{"compound": "Cs₃ClI₂", "space_group": "P3̄m1", "method": "HSE", "computed direct band gap [eV]": 4.896}
{"compound": "As₂Se₃", "space_group": "C2/m", "measured": "As2Se3 (phase not stated): smallest direct gap = 2.0 eV (single crystal, 300 K, optical absorption)", "method": "rev-vdW-DF2", "computed direct band gap [eV]": 0.561}
{"compound": "ZnSiN2", "space_group": "P3m1", "system": "+1.5% uniaxial strain along [11-20], other dimensions held", "method": "DD-PBE0", "computed direct band gap [eV]": 1.977}
{"compound": "AlNbO4", "space_group": "P2/c", "system": "-2% biaxial strain in the (100) plane", "method": "SCAN0", "computed direct band gap [eV]": 6.017}
{"compound": "zincblende BeS", "system": "under uniaxial strain of +2% in the [001] direction", "method": "rMGGAC", "computed direct band gap [eV]": 6.608}
{"compound": "zincblende SiGe", "system": "+2.25% uniaxial deformation along [110], cell otherwise fixed", "method": "HLE17", "computed direct band gap [eV]": 1.264}
{"compound": "α-Zr₂N₂S", "method": "revM06", "computed direct band gap [eV]": 4.340}
{"compound": "K₂PtS₂", "space_group": "Cmc2₁", "system": "external pressure of 2 GPa", "method": "DD-r²SCANH", "computed direct band gap [eV]": 3.481}